Calculated properties

RPBE//r2SCAN+rVV10 run on Cl-covered Ge(001)-2×1, reaction PH3(g) + Cl* → PH2* + HCl(g) (exchange with a surface group; the two bonds swap partners) at a surface Sn atom next to Ge, 2.56 nm² cell (remark: not checked against measurements) finished: pre-reaction adsorption energy, negative when bound = 0.42 eV, ΔE_rxn from the separated reactants to the separated products = 0.23 eV, reaction energy excluding product desorption (separated reactants to adsorbed products) = 0.88 eV, ΔE_des of the gaseous product = -0.65 eV
r²SCAN run on amorphous In-Ga-Zn-O (In:Ga:Zn = 2:1:3), O atom (bonded to 1 Ga and 4 Zn; 3.01 Å from the defect) at an O vacancy (charge 0; the missing O was bonded to 1 In, 1 Ga and 2 Zn; nearest metals Zn at 1.6 Å, Zn at 1.6 Å, In at 2.0 Å, Ga at 2.3 Å and Zn at 3.3 Å) (remark: such values missed their lab check; a learned potential made the glass) finished: oxygen-17 quadrupolar coupling C_Q = 1.21 MHz, EFG asymmetry parameter η = 0.89
DD-PBE0 on HSE06 geometries run on gallium nitride (GaN), Ca on the Ga site complexed with Mn on the Ga site (Ca(Ga)–Mn(Ga)), charge +1, spin 1, about Cs symmetry, nucleus: Ga with 4 N at 1.93 to 2.07 Å, 3.17 Å from the atom with the most spin (remark: the isotropic part lacks core polarization) finished: Fermi contact term for ⁶⁹Ga = 22.8 MHz, Ga-69 dipolar hyperfine constant A_dip (A∥ = A_iso + 2A_dip) = 1.62 MHz
ωB97M-V//ωB97X-D3(BJ) run on HfI₄ + CH₃C(O)OH → Hf(CH₃C(O)O)I3 + HI (protonolysis, gas phase) finished: Eckart tunnelling correction κ for the highest-energy TS at 100 °C = 1, Eckart tunnelling correction κ for the highest-energy TS at 200 °C = 1, Eckart tunnelling correction κ for the highest-energy TS at 300 °C = 1, Eckart tunnelling correction κ for the highest-energy TS at 400 °C = 1